Calculated properties

1. TiN(111), with a full layer of F in the places of the next N, Mo(CO)6 adsorbed, 0.93 nm² cell: r2SCAN+rVV10 shortest distance from the molecule's O to the surface's F 2.90 Å, net Bader charge of the adsorbed molecule 0.01 e